Calculated properties

Compound	System	Method	Remark	C_Q (e²qQ/h) of ¹⁷O [MHz]	Quadrupolar asymmetry parameter η$_Q$
amorphous Ga-Zn oxide (Ga:Zn = 5:1)	O atom (bonded to 3 Ga at 1.80 to 1.92 Å), defect-free, quenched sample 3	r2SCAN	such values missed their lab check; a learned potential made the glass	5.42	0.45